Computed values

| compound | system | functional | remark | result |
|---|---|---|---|---|
| a-Si₀.₀₈As₀.₁₆Te₀.₇₆ | - | r2SCAN+D3 | a learned potential made the glass | formation energy 0.087 eV/atom |
| a-Al–Mg–O (28.6 at.% Al, 14.3 at.% Mg and 57.1 at.% O) | Nb_Al defect, ⟨…⟩ over sites | HSE06 | this method missed its lab check; a learned potential made the glass; often inside a band | vertical level above valence band (charge +1 to 0) 5.47 eV; vertical level below conduction band (charge +1 to 0) -0.26 eV |
| a-Hf₀.₈₉Si₀.₀₆Ta₀.₀₅O₂.₀₂₅ | - | r2SCAN+rVV10 | a learned potential made the glass | harmonic heat capacity (100 K) 0.118 J/(g K); harmonic heat capacity (150 K) 0.175 J/(g K); harmonic heat capacity (200 K) 0.220 J/(g K); harmonic heat capacity (250 K) 0.254 J/(g K); harmonic heat capacity (300 K) 0.279 J/(g K); harmonic heat capacity (400 K) 0.312 J/(g K) |
| a-AlHfOxNy (Al:Hf = 83:17, O:N = 72:28) | - | r²SCAN | a learned potential made the glass | static dielectric constant 11.359 |
| a-Ge₀.₁₉Sb₀.₄₉S₀.₃₂ | - | r2SCAN+rVV10 | a learned potential made the glass; its conductivities tend to be high | Cahill-Pohl minimum thermal conductivity at 300 K 0.35 W/(m K); Cahill-Pohl minimum thermal conductivity at high temperature 0.36 W/(m K); longitudinal speed of sound 2.83 km/s; transverse speed of sound 1.59 km/s |
| amorphous Al71Si29 oxide | - | r2SCAN+rVV10 | a learned potential made the glass | density 2.915 g/cm³; Young's modulus 122.381 GPa; mean coordination of the cations 4.439; mean bond length 1.767 Å; formation energy -3.111 eV/atom |
| a-Si₀.₆₅B₀.₂₇Al₀.₀₈O₁.₈₂₅ | - | r2SCAN+rVV10 | a learned potential made the glass; the cells have voids | longitudinal speed of sound 5.25 km/s; transverse speed of sound 3.15 km/s |
| a-SiBOxNy (Si:B = 79:21, O:N = 49:51) | - | r2SCAN+rVV10 | a learned potential made the glass | density 2.606 g/cm³; Young's modulus 143.187 GPa; mean coordination of the cations 3.766; mean bond length 1.648 Å; formation energy -1.825 eV/atom |